Simulation summary

## HfNi2Ga/AlN(000-1) metal-semiconductor junction
DFT (r2SCAN) results
interfacial energy per unit area (γ_int): 1.68 J m-2

## ZrW2 on H-terminated diamond(001)
DFT (r2SCAN) results
interfacial energy per unit area (γ_int): 2.84 J m-2

## CoSi on AlGaAs2(110)
DFT (r2SCAN) results
interfacial energy per unit area (γ_int): 1.72 J m-2

## YAs/ZnS(001) metal-semiconductor junction
DFT (r2SCAN) results
interfacial energy per unit area (γ_int): -0.58 J m-2

## Zr3Au/diamond(001) metal-semiconductor junction
DFT (r2SCAN) results
interfacial energy per unit area (γ_int): 3.43 J m-2

## CuGa2 on 6H-SiC(000-1)
DFT (r2SCAN) results
interfacial energy per unit area (γ_int): 1.03 J m-2

## RhSi on Si(110), with segregated As
DFT (r2SCAN) results
interfacial energy per unit area (γ_int): 1.07 J m-2

## Zr3In/GaN(0001) metal-semiconductor junction
DFT (r2SCAN) results
interfacial energy per unit area (γ_int): -1.33 J m-2